DFT results

DFT (r2SCAN) run on LaBiO3 in #148, at a temperature of 300 K finished: frequency at 50% cumulative lattice thermal conductivity for 100 nm grains = 48 1/cm, frequency at 90% cumulative lattice thermal conductivity for 100 nm grains = 289 1/cm